DFT (PBEsol) gives tetragonal NaMgAs [P4/nmm, No. 129] (under biaxial strain of +1% in the (001) plane) (remark: without LO-TO splitting) a highest Γ-point phonon frequency of 305 cm^-1.